DFT-PBEsol predicts that Ir grain-boundary diffusion in fcc Rh along the Σ5 (210)[001] symmetric tilt boundary (remark: the same calculation in r2SCAN missed its lab check; may depend on the cell's width) has a change in diffusion activation energy from bulk to boundary (direction of lowest activation energy) of -2.07 eV and a segregation-corrected activation energy difference, Qgb + E_seg − Q_bulk (easiest direction) of -2.09 eV.